amorphous InGaZnO_x (In/Ga/Zn molar ratio 2/2/1), O atom (bonded to 1 In, 1 Ga and 2 Zn; 3.51 Å from the defect) at interstitial H (charge +1; as a hydroxyl; nearest metals Ga at 2.3 Å, Ga at 2.3 Å, Zn at 2.4 Å, Zn at 2.5 Å and In at 2.6 Å) / r2SCAN (remark: not checked against measurements; a learned potential made the glass; includes a lasting rearrangement of the glass; without the cell's charged background, about 0.2 eV higher per unit of positive charge; with the core hole its sign may differ) / initial-state O 1s binding-energy shift (relative to its element's mean in the defect-free film): 0.12 eV / initial-state O 1s binding-energy shift (relative to the same atom without the defect): -0.02 eV
the gas-phase dissociative ionization e⁻ + Mo(CO)2(N2) → Mo(CO)(N2) + CO⁺ + 2 e⁻ / B2GP-PLYP-D3(BJ)//ωB97X-D3(BJ) (remark: not checked against measurements; a ground state's spin is unsure) / thermochemical threshold energy at 0 K: 16.82 eV
gaseous AlMeBr⁺, singlet, cation of: bromo(methyl)aluminium / ωB97X-D3(BJ) / Hirshfeld charge on the Al atom: 0.89 e / Hirshfeld charge on the methyl ligand: 0.06 e / Hirshfeld charge on the Br atom: 0.05 e
TiN(100) (clean surface), reaction [C5H8O2]H* + RuO4 → [C5H8O2]ORuO2(OH)* at a full inhibitor layer of pivalic acid (bound by tBuCOOH → C5H9O2* + ½ H2; 3.9 per nm²), 1.78 nm² supercell, gas pressure 10 Pa / transition-state theory on rev-vdW-DF2//r2SCAN+rVV10 (remark: not checked against measurements; an unconfirmed saddle; each molecule is taken to wait as the bound ion; its electronic state is in doubt; the adsorbed precursor is ionized, so this holds only at about one per cell; the reference layer relaxed to a lower form; with estimated vibrations) / log10 of the net rate per site in s⁻¹, ignoring competing reactions (150 °C): -8.1 / log10 of the net rate per site in s⁻¹, ignoring competing reactions (250 °C): -6.6 / log10 of the net rate per site in s⁻¹, ignoring competing reactions (350 °C): -7.0
diamond(111), with one H on each top C atom, reaction C-H* + MoO2Cl2 → C-MoO2Cl* + HCl (ligand exchange on a hydrogen-ended surface), 0.88 nm² cell / transition-state theory on r2SCAN+rVV10 (remark: not checked against measurements) / log10 of the rate of crossing the barrier in s⁻¹ (from the gas at 1 Torr, per free site, 100 °C): -40.8 / log10 of the rate of crossing the barrier in s⁻¹ (from the gas at 1 Torr, per free site, 200 °C): -31.8 / log10 of the rate of crossing the barrier in s⁻¹ (from the gas at 1 Torr, per free site, 300 °C): -25.9 / log10 of the rate of crossing the barrier in s⁻¹ (from the gas at 1 Torr, per free site, 400 °C): -21.7 / log10 of the rate constant of crossing the barrier in s⁻¹ (from the adsorbed state, 100 °C): -34.2 / log10 of the rate constant of crossing the barrier in s⁻¹ (from the adsorbed state, 200 °C): -24.2
interlayer of carbon (8.2 atoms/nm²) sandwiched between Si-terminated (111) surfaces of fluorite-structure CoSi2, bottom-up layer sequence, 0° between close-packed rows, leads aligned with one another / r2SCAN + Landauer transport (remark: this method missed its lab check on sharp joins of pure metals; an idealized interface) / specific resistance: 1.02 fΩ m² / mean electron reflection probability: 45.7 % / Landauer conductance per area: 0.4495 ×10¹⁵ S/m²
monoclinic (P21/c) ZrO2 with Y on 12.5% of the cation sites, Ce on 6.25% of the cation sites and compensating vacancies on 3.12% of the O sites, stress-free, one quasi-random Zr26Y4Ce2O62 cell / PBEsol (remark: not checked against measurements) / mean optical permittivity: 5.21
natively oxidized Cu (modeled by Cu2O(100), 5.6 μ-OH/nm²) vs amorphous SiO2 (4.1 OH/nm²), initial uptake of (1,3-cyclohexadiene)(p-cymene)ruthenium with no inhibitor, precursor partial pressure 10 Pa / transition-state theory on r2SCAN+rVV10 (no better than guessing on published processes) (remark: this method missed its lab check on sticking probabilities; first steps on ideal surfaces, not a film's selectivity; one patch of a glass that a learned potential made; the limits are for a further step that takes 1 s or no time; the slab has a lower form; this approach missed its lab check on selectivity; uptake on SiO2 may be too low; uptake on oxidised Cu may be too low) / lower limit of log10 of the uptake rate on oxidised Cu over that on SiO2 (150 °C): -12.6 / lower limit of log10 of the uptake rate on oxidised Cu over that on SiO2 (250 °C): -12.8 / lower limit of log10 of the uptake rate on oxidised Cu over that on SiO2 (350 °C): -12.9 / upper limit of log10 of the uptake rate on oxidised Cu over that on SiO2 (150 °C): 7.1 / upper limit of log10 of the uptake rate on oxidised Cu over that on SiO2 (250 °C): 1.8 / upper limit of log10 of the uptake rate on oxidised Cu over that on SiO2 (350 °C): 3.7